DFT results

1. CO2 (space group P42/mnm), started as P41212: MACE-MPA-0+D3(BJ) (machine-learned potential) relative energy E_rel (reference: P42/mnm structure) 0.00 meV atom⁻¹
2. rhombohedral Ga₄Ir₂Sc (space group R3̄m, no. 166): r²SCAN V/N 16.0 A^3/atom
3. monoclinic Al₂Cu₄AgNi₅ (space group Cm, no. 8): HSE06 theoretical band gap 0.00 eV
4. orthorhombic SnNbHf₂ (space group Cmcm, no. 63): LDA (remark: doubtful: it includes the strain energy of another functional's geometry) E_form -0.28 eV/atom